Computed values

When the band of the O-H stretch of hydrogen-bonded OH bonded to Si (the lower in wavenumber of 2 such; one mode per cell) at the reacting site before the step Sn-O-H* + HfCl4 → Sn-O-HfCl3* + HCl (earlier: SnCl4 binds at O-H and loses Cl as HCl, then H2O replaces the grafted group's Cl with OH, releasing HCl (three times)) on low-cristobalite SiO2(101) (single-silanol coverage: 4.9 nm⁻²) (in-plane cell area of 1.6 nm²) is calculated with r2SCAN+rVV10 (remark: not checked against measurements), the per-cell infrared absorption intensity for light polarized normal to the surface is 130 km/mol.
When the band of the Si-H stretch of SiH bonded to three Si (4 modes per cell) at the reacting site after the step BCl3(g) → BCl2* + Cl* (at two bonded surface atoms (bare Si and bare Si)) on H/Si(110) (H-capped everywhere but the reacting site) (in-plane cell area of 1.3 nm²) is calculated with GGA-PBEsol (remark: not checked against measurements; the product may have lower forms; rough, from few k-points), the in-plane IR intensity per cell (x + y) is 140 km/mol.